First-principles data

formula, symmetry, functional, result
Nb3S4, P-3m1, r²SCAN+rVV10, real part of the relative permittivity at 633 nm 6.1; imaginary relative permittivity (2nk) at 633 nm 12
tetragonal CoMo4V5, "P4/mmm, no. 123", DFT (r2SCAN), plasma energy 5.46 eV; rms band velocity at the Fermi level 4.46 ×10⁵ m/s; resistivity–mean free path product (ρλ) 8.63 ×10⁻¹⁶ Ω m²; min. plasma freq. 4.32 eV; highest plasma frequency ωp in any direction 5.95 eV; figure of merit ρλ along the optimal transport axis 7.24 ×10⁻¹⁶ Ω m²
orthorhombic AgC4F2N4P, "Pbcm, no. 57", DFT (r2SCAN), bulk modulus K 11 GPa
tetragonal Al2CaZn2, "P4/nmm, no. 129", DFT (r2SCAN), imaginary part of the interband dielectric function at 0.5 eV 29; imaginary part of the interband dielectric function at 0.75 eV 22; imaginary part of the interband dielectric function at 1 eV 16; imaginary part of the interband dielectric function at 1.25 eV 13; imaginary part of the interband dielectric function at 1.5 eV 12; imaginary part of the interband dielectric function at 2 eV 23